Calculated properties

C_i point defect near the interface of a-Al2O3 on a-InGaZn4O7, 1.3 Å into the amorphous Al2O3 from interface 2, bonded to 2 O + 1 Zn at charge +2, bonded to 1 Al + 1 In + 2 O at charge 0; HSE06 (remark: one site in one model; one charge is only metastable; includes a wider rearrangement of the stack; not converged with the cell's size; its depth differs with its charge; this method missed its lab check; includes rebonding); vertical trap level E_T − E_V(a-InGaZn4O7) for charge +1 → +2: 0.42 eV; Franck-Condon relaxation energy in charge state +2 after the vertical transition from +1: 2.74 eV; mass-weighted distortion ΔQ (+2/+1): 24.7 amu^½ Å
Nb2N in P-31m, trigonal, Pt_Nb; PBEsol on r²SCAN geometries (remark: not checked against measurements); Pt impurity formation energy, referenced to bulk Pt and bulk Nb: 2.52 eV
amorphous 1:4:1 indium-gallium-zinc oxide, O atom (bonded to 3 Ga; 3.71 Å from the defect) at an O vacancy holding one H (charge -1; as H on metal; the missing O was bonded to 2 Ga and 1 Zn; nearest metals Ga at 1.3 Å, Ga at 1.7 Å, Zn at 2.1 Å, Ga at 3.0 Å and Ga at 3.5 Å); LAK on r²SCAN geometries (remark: such values missed their lab check; a learned potential made the glass; metals trap two of the electrons, and in HSE06 such forms are almost never as stable as charge +1); NQCC C_Q for ¹⁷O: 4.96 MHz
Ge(100)-(2×1), with one OH and one H on each dimer, and every OH on the same side of the row, C atom (in C6H18N3Zr; bonded to 3 H and N; one of 6 alike) of the adsorbed product of the step O-H* + Zr(NMe2)4 → O-Zr(NMe2)3* + HNMe2, coverage 0.78 per nm²; HSE06 ΔSCF on r²SCAN+rVV10 geometries (remark: not checked against measurements; the product may have lower forms); C 1s core-level binding-energy shift relative to C bonded to 3 H and N in gaseous Zr(NMe2)4, averaged over 8 such atoms: -0.54 eV
tetragonal perovskite TiBaO3, In_Ti; r2SCAN (remark: the perfect host is probably unstable at 0 K); unpaired electron number in the q = +1 state: 0.0; unpaired electron number in the q = 0 state: 1; unpaired electron number in the q = -1 state: 0.0
an intermediate of the gas-phase ligand exchange CuCl + Ga(CH3)3 → Cu(CH3) + Ga(CH3)2Cl, singlet, with both the old and the new bonds; PBE0-D3(BJ)//ωB97X-D3(BJ) (remark: not checked against measurements); enthalpy at 298 K with respect to the infinitely separated reactants: -132.1 kJ mol⁻¹
reaction 1/2 [Cu(Me-amd)]2(g) + Al(CH3)3(g) → Cu(s) + Al(Me-amd)(CH3)2(g) + CH3(g), Me-amd: N,N'-dimethylacetamidinate; ωB97M-V with measured sublimation enthalpies (remark: this method missed its lab check); reaction enthalpy at 298 K: -0.30 eV
HfSiO4 in I41/amd, Si on Hf's site next to Si on Hf's site, charge +1, spin 1/2, about C1 symmetry, nucleus: Si with 4 O at 1.61 to 1.70 Å, 1.7 Å from the atom with the most spin; PBEsol on HSE06 geometries; ∫(ρ↑ − ρ↓) dV over the atom's Voronoi cell: -0.004 electrons
monoclinic HfO2, La_Hf-Cu_i, charge +1, spin 1/2, about C1 symmetry, nucleus: O with 1 Cu at 1.91 Å, 2 Hf at 2.06 to 2.17 Å and 1 La at 2.34 Å, 1.91 Å from the atom with the most spin; PBEsol on HSE06 geometries; ¹⁷O A_iso: -33.2 MHz; electron–nuclear dipolar coupling constant T for ¹⁷O (A∥ = A_iso + 2T): -17.9 MHz; nuclear quadrupole coupling constant of ¹⁷O: -4.37 MHz; ∫(ρ↑ − ρ↓) dV over the atom's Voronoi cell: 0.108 electrons
reaction in which peroxyacetic acid oxidizes the Ge–Si bond of Ge(OSiH3)3-SiH3, a molecular model of SiGe underneath its native oxide, in water, alternative path (not the lowest found) via multi-step oxidation, 3 extra explicit waters, 1 M etchant; ωB97M-V/SMD//B3LYP-D4 (remark: this method missed its lab check; ωB97M-V's barriers for Ge and SiGe are far above those from measured etch rates); ΔG‡ at 25 °C (maximum rise in G from the reactants or any prior minimum): 73.4 kJ mol⁻¹
antiferrodistortive TiSrO3, Zn_Ti, spin-polarized, total moment 0 μB at charge state 0 and 1 μB at charge state -1; HSE06 (remark: one charge is never the lowest (negative U); depends on the cell's size; may include a distortion of the host itself); total mass-weighted distortion ΔQ (0/-1): 5.48 amu^½ Å; largest atomic displacement between the 0 and -1 charge states: 0.90 Å
amorphous InGaO_x (In/Ga = 2/1), Ga atom (bonded to 5 O; 3.04 Å from the defect) at an O vacancy holding one H (charge -1; as H on metal; the missing O was bonded to 1 In and 2 Ga; nearest metals In at 1.5 Å, Ga at 2.1 Å, Ga at 2.1 Å, In at 3.2 Å and Ga at 3.4 Å); HSE06 on r²SCAN geometries (remark: such values missed their lab check; a learned potential made the glass; the structure isn't a minimum in HSE06; it may ionize in a larger cell; metals trap two of the electrons, and in HSE06 such forms are almost never as stable as charge +1); NQCC C_Q for Ga-71: 14.8 MHz
gas-phase conversion of WO2Cl2 to WO2(PH2)Cl via protonolysis by PH3 with release of HCl; transition-state theory with Eckart tunneling on ωB97M-V//ωB97X-D3(BJ) (remark: this method missed its lab check on rates); log10 of the fraction of collisions leading to reaction at 100 °C (high-pressure limit): -21.4; log10 of the fraction of collisions leading to reaction at 200 °C (high-pressure limit): -17.7; log10 of the fraction of collisions leading to reaction at 300 °C (high-pressure limit): -15.3; log10 of the fraction of collisions leading to reaction at 400 °C (high-pressure limit): -13.6
interstitial oxygen in amorphous indium gallium zinc oxide (In:Ga:Zn = 1:1:2), site hosting a peroxide anion at net defect charge 0, cation–O distances 1.93 Å (Ga) and 2.04 Å (Zn) for one atom, 1.89 Å (Ga) and 1.97 Å (Zn) for the other; HSE06 (remark: a learned potential made the glass; not checked against measurements, and a related check on crystals missed; a single hole may be bound too weakly; one site in one model); E_c − ε(−1/−2): 1.58 eV; ε(−1/−2) − E_v: 0.85 eV
gaseous SiMe3(hfac), name: (hexafluoroacetylacetonato)trimethylsilane; ωB97M-V without VV10//ωB97X-D3(BJ); μ: 2.26 D
gaseous WSCl3, name: trichlorosulfidotungsten; G0W0@ωB97X-D3(BJ)//ωB97X-D3(BJ) (remark: not checked against measurements); binding energy of the occupied level numbered 1 from the HOMO, degenerate sets counted once: 8.0 eV; binding energy of the occupied level numbered 2 from the HOMO, degenerate sets counted once: 10.8 eV; binding energy of the occupied level numbered 3 from the HOMO, degenerate sets counted once: 11.7 eV; binding energy of the occupied level numbered 4 from the HOMO, degenerate sets counted once: 12.1 eV; binding energy of the occupied level numbered 5 from the HOMO, degenerate sets counted once: 12.1 eV; binding energy of the occupied level numbered 6 from the HOMO, degenerate sets counted once: 12.6 eV
Co(0001) (clean surface), ordered monolayer of the carboxylic acid C19H38O2 (R-COOH → RCOO* + ½ H2, R = octadecyl), Γ = 5.44 molecules nm⁻², 2/cell; rev-vdW-DF2 (remark: not checked against measurements); per-molecule reaction energy ΔE_r (from the uncoated surface and gaseous reactant, ΔE_r < 0 favorable): -2.47 eV; monolayer formation energy per unit area from the uncoated surface and the gas (negative if favourable): -13.4 eV/nm²; work function of the surface without the monolayer: 5.23 eV
amorphous silicon oxycarbide with 9% C and no H (modelled as Si42C10O64), reaction Si-O + CH3OH → Si-OCH3 + H-O of one molecule with one Si-O bond, at one 1.66 Å bond picked as typical, with the attacked Si bonded to 3 O and 1 C, and the leaving O to 2 Si at an angle of 129° to the bond; r²SCAN on r²SCAN+rVV10 geometries (remark: the same calculation in r2SCAN+rVV10 missed its lab check on reaction energies; the glass is a bond-switching model); energy of reaction from the separated gas molecule and glass, negative when energetically favored: 1.02 eV
Co(acac)3 adsorbed on Co/Si-terminated CoSi(100) precovered with 10.2 H per nm², 1.56 nm² cell, acac: acetylacetonate; optB88-vdW//rev-vdW-DF2 (remark: the same calculation in rev-vdW-DF2 missed its lab check on clean surfaces; it binds differently on the clean surface); change in adsorption energy relative to the clean surface (positive = weaker binding): 1.39 eV
antipolar Pbca phase of Hf0.5Zr0.5O2 with Al substituted on 6.25% of the cation sites and 1.56% of the O sites vacant for charge compensation, coherent with the (001) plane of the polar phase at +1% biaxial strain, in its own most stable orientation, one SQS supercell (Hf15Zr15Al2O63); r2SCAN (remark: not checked against measurements); shortest axis of the pseudocubic unit cell: 4.971 Å; intermediate pseudocubic lattice parameter: 5.080 Å; longest pseudocubic lattice constant: 5.313 Å
ferroelectric o-phase (Pca21) ZrO2 (111) layer between two grounded Ru (0001) contacts, 6 cation planes thick, hcp Ru strained to fit the film, abrupt single-domain model, polarization counted from cubic fluorite, with 1/2 N added for each outermost cation at its top interface, polarized away from the top interface; r²SCAN+rVV10 (remark: not checked against measurements; includes any change in the interface's reconstruction); uncorrected E_form relative to the stoichiometric interface, with the nitrogen chemical potential set by N2 at 0 K: -0.53 eV per N added
gas-phase protolysis Pt(CH3)2(cod) + CH3CH2OH → Pt(CH3CH2O)(CH3)(cod) + CH4, cod: 1,5-cyclooctadiene; PBE0-D3(BJ)//ωB97X-D3(BJ) (remark: the same calculation in ωB97M-V missed its lab check on activation energies); ΔH‡(298 K) relative to separated reactants on the singlet surface: 112.7 kJ mol⁻¹
amorphous InZnO_x (In/Zn = 1/3), Zn atom (bonded to 3 O; to 4 O without the defect; 2.02 Å from the defect) at an O vacancy holding one H (charge -1; as H on metal; the missing O was bonded to 3 In and 1 Zn; nearest metals Zn at 1.8 Å, In at 1.9 Å, Zn at 2.0 Å, In at 2.8 Å and In at 3.7 Å); LAK on r²SCAN geometries (remark: such values missed their lab check; a learned potential made the glass; it may ionize in a larger cell; metals trap two of the electrons, and in HSE06 such forms are almost never as stable as charge +1; includes a lasting rearrangement of the glass); C_Q(⁶⁷Zn): 20.4 MHz
beta-Ga2O3 in C2/m, Ca on Ga's site next to interstitial Ga, charge +1, spin 1/2, on the Ga site with 6 O at a mean 2.00 Å, about C1 symmetry, nucleus: O with 3 Ga at 1.84 to 1.94 Å, 2.91 Å from the atom with the most spin; PBEsol on HSE06 geometries (remark: this charge is never the stable one); ¹⁷O A_iso: -82.0 MHz; electron–nuclear dipolar coupling constant T for ¹⁷O (A∥ = A_iso + 2T): -11.5 MHz; nuclear quadrupole coupling constant of ¹⁷O: 5.96 MHz; ∫(ρ↑ − ρ↓) dV over the atom's Voronoi cell: 0.081 electrons
gas-phase conversion of Si(OCH3)4 to SiCl(OCH3)3 via protonolysis by HCl with release of CH3OH; ωB97M-V//ωB97X-D3(BJ); ΔH of reaction at 298 K: 11.5 kJ mol⁻¹; Gibbs free energy change for the reaction at 100 °C and 1 bar: 3.6 kJ mol⁻¹; Gibbs free energy change for the reaction at 200 °C and 1 bar: 0.9 kJ mol⁻¹; Gibbs free energy change for the reaction at 300 °C and 1 bar: -1.9 kJ mol⁻¹; Gibbs free energy change for the reaction at 400 °C and 1 bar: -4.7 kJ mol⁻¹
C-doped antipolar Pbca Hf0.5Zr0.5O2 (1.56% of anion sites) with charge-compensating vacancies on 1.56% of the O sites, fully relaxed Hf16Zr16CO62 supercell, one special quasi-random structure; r²SCAN+rVV10 (remark: not checked against measurements); ΔE vs. Pca2_1: -11.7 meV per formula unit
γ-InSe (R3m) with Sn on 3.12% of the In sites (5.3×10²⁰ cm⁻³), bulk layered crystal, periodic array of neutral dopants, site beside 3 Se and 1 In (in its layer's upper half, along z), at the undoped r2SCAN+rVV10 lattice, site symmetry m; r²SCAN+rVV10 (remark: not checked against measurements; another form is close in energy, and other methods may prefer it); mean Δa/a_0 (free cell): 0.094 %; (c − c₀)/c₀ expected on cell optimisation: 0.210 %; lattice strain ε_⊥c for an unconstrained cell: 0.036 %; ratio of linear lattice strain to dopant concentration, ε/N: 1.77 Å^3; calculated lattice-strain contribution to the doping-induced band gap change: 0.006 eV
H2O* dissociation to OH* and H* on the Rh(211) surface at a Cp precoverage of 1.7 nm⁻², surface cell area 1.78 nm²; rev-vdW-DF2 (remark: not checked against measurements; the search may have missed a lower arrangement of the layer); reaction energy at infinite separation of the adsorbed species: -0.50 eV
3C polytype of SiC (F-43m) with oxygen substituting for 3.12% of the silicon at a dopant density of 1.5×10²¹ cm⁻³, ordered uncharged dopants of point symmetry mm2, r2SCAN-optimized lattice of the undoped material, spin-orbit effects ignored; TASK on r²SCAN geometries (remark: not checked against measurements); calculated Ē_IB,maj − E_VBM of the lowest in-gap impurity band: 0.09 eV; calculated minimum energy of the lowest spin-majority impurity band in the band gap, measured from the valence band maximum: -0.12 eV; calculated top of the lowest majority-spin impurity-derived gap band above E_v: 0.21 eV; occupied fraction of the lowest majority-spin defect band in the energy gap: 100 %; oxygen share of the lowest majority-spin impurity-derived band in the band gap: 15 %; O-neighbor share of the lowest majority-spin in-gap impurity band: 39 %
rhombohedral YOF in R-3m, Pt on Y's site; r2SCAN (remark: this charge state isn't settled); platinum Bader net charge at a total defect charge of +1: 1.56 e
the reaction CH3NH2* → CH3NH* + H* on Mo/Si-terminated tetragonal MoSi2(110); RPBE//rev-vdW-DF2; E_TS − E_IS, with the adsorbed reactant as initial state: 1.52 eV; TS energy vs. gas-phase reactant: 0.83 eV
amorphous InZnO_x (In/Zn = 1/5), Zn atom (bonded to 4 O; 1.67 Å from the defect) at an O vacancy (charge 0; the missing O was bonded to 1 In and 3 Zn; nearest metals Zn at 1.7 Å, Zn at 1.9 Å, Zn at 2.0 Å, In at 2.6 Å and Zn at 3.1 Å); r2SCAN (remark: such values missed their lab check; a learned potential made the glass; it may ionize in a larger cell); C_Q(⁶⁷Zn): 19.5 MHz; electric field gradient asymmetry parameter: 0.77